Formula  Case  Theory  Remark  Initial-state O 1s binding-energy shift (relative to its element's mean in the defect-free film) [eV]  Initial-state O 1s binding-energy shift (relative to the same atom without the defect) [eV]
InGaZnO4 (amorphous, low density, 5.24 g/cm³)  O atom (bonded to 2 In and 1 Zn; 3.83 Å from the defect) at an O vacancy (charge 0; the missing O was bonded to 1 In, 1 Ga and 1 Zn; nearest metals Ga at 1.5 Å, In at 1.9 Å, Zn at 3.0 Å, Zn at 3.4 Å and Zn at 3.7 Å)  DFT (r2SCAN)  not checked against measurements; a learned potential made the glass; with the core hole its sign may differ  -0.76  -0.02